* orthorhombic BiCr2O8Sc (space group F222, #22): r2SCAN+U cell volume per atom 13 Å^3/atom
* monoclinic N6ScY5 (space group C2/m, #12): HSE06 hybrid DFT cell volume per atom 14 Å^3/atom
* hexagonal DyNi6Si4 (space group P-6m2, #187): r2SCAN meta-GGA cell volume per atom 12 Å^3/atom
* orthorhombic HgNa2S2 (space group Pbca, #61): r2SCAN+rVV10 cell volume per atom 24 Å^3/atom
* tetragonal BeMgS2 (space group I-42d, #122): HSE06 hybrid DFT cell volume per atom 18 Å^3/atom
* cubic Be2MnRh (space group Fm-3m, #225): r2SCAN meta-GGA cell volume per atom 11 Å^3/atom
* tetragonal Ca2CdHgS4 (space group I-42m, #121): r2SCAN+rVV10 cell volume per atom 28 Å^3/atom
* GaAlAsP (space group I212121): r2SCAN meta-GGA cell volume per atom 22 Å^3/atom
* monoclinic Ag2AsCuS4 (space group Pc, #7): r2SCAN+rVV10 cell volume per atom 21 Å^3/atom
* W2Si (space group P-31m): r2SCAN meta-GGA cell volume per atom 18 Å^3/atom
* tetragonal Ag4Fe5 (space group I4/mmm, #139): r2SCAN meta-GGA cell volume per atom 15 Å^3/atom
* monoclinic SbSnTe3 (space group P2_1/m, #11): vdW-DF-cx cell volume per atom 32 Å^3/atom